{"formula": "tetragonal B2Te5", "sg": "No. 87", "case": "neutral copper in an interstitial position, supercell size: 28 atoms, chemical potential limit: Te-rich", "xc": "LDA", "remark": "doubtful: it includes the strain energy of another functional's geometry", "formation enthalpy [eV]": 0.8}